DFT results

At the harmonic transition-state theory on optB88-vdW//rev-vdW-DF2 level, AlCl₂* → AlCl* + Cl* on Al/Cu-terminated η2-CuAl(001) (axes b < c < a) (remark: the same calculation in rev-vdW-DF2 missed its lab check on barriers) shows a log10 of the forward rate constant in s⁻¹ (200 °C) of 10.1, a log10 of the forward rate constant in s⁻¹ (300 °C) of 10.6, a log10 of the forward rate constant in s⁻¹ (400 °C) of 11.1 and a log10 of the backward rate constant in s⁻¹ (300 °C, per site at unit coverages) of 9.5.